DFT results

## Nb2Sn3S7Se3 (space group Cm), sheet, 1 layer
HISS results
remark: doubtful: this k-mesh is coarse for a metal
conduction band minimum below the vacuum level: 5.44 eV

## ZnVO3 (100) surface (space group Pnma), slab thickness = 5.1 Å
HSE06 results
conduction band minimum below the vacuum level: 3.45 eV

## Ba6PtS5 (010) surface (space group C2/m), slab thickness = 6.7 Å
r2SCAN results
conduction band minimum below the vacuum level: 2.45 eV

## CsNaZnS2, (001) film, about 8 Å thick (on the ordered crystal's own axes), with Te for the outermost S
HSEsol results
conduction band minimum below the vacuum level: 2.65 eV

## BiSF (space group Pnma), two-dimensional crystal, 1L
HSE06+D3(BJ) results
conduction band minimum below the vacuum level: 3.63 eV

## Tl2ZnSnSe4 (space group I-42m), (100) surface, 12.0 Å film
r2SCAN results
conduction band minimum below the vacuum level: 4.85 eV

## BiAlO3, (001) thin film, thickness ≈ 10 Å, indices referred to the ordered cell
HISS+SOC results
conduction band minimum below the vacuum level: 3.96 eV

## InSbGeTe4 (space group R3m), two-dimensional crystal, 1L
r2SCAN+rVV10 results
remark: doubtful
conduction band minimum below the vacuum level: 4.97 eV